1. Na2HfSi2O7(1 -1 0) slab (space group P-1, #2): r²SCAN γ_surf 0.92 J m⁻²
2. MnSn(PO4)2(1 0 -1) slab (space group P21/m, #11): r2SCAN+U γ_surf 0.70 J m⁻²